Formula; Space group; Case; Method; Result
Ta4RuAu; P4/mmm; -; DFT-PBEsol; density of states within about 0.2 eV of the Fermi energy 0.959 states/eV per atom
Ga3AlBSb5; R3m; +1% biaxial strain in the (0001) plane; DFT (LDA); density of states within about 0.2 eV of the Fermi energy 0.039 states/eV per atom
K2ScH5; P4/mmm; -; DFT-HSE06; "computed minimum direct energy gap 3.694 eV; VRH shear modulus G 8.65 GPa; E_Hill 21.81 GPa; C11 30.03 GPa; C12 2.26 GPa; C13 5.02 GPa"
CsRbK2Sr4Bi4; I4mm; biaxially strained by +1.6% in the (001) plane, cell otherwise fixed; PET-OMAD-S+D3(BJ) (machine-learned potential); "E_strained − E_unstrained 2.229 meV/atom; mean in-plane stress (negative in compression) 0.497 GPa"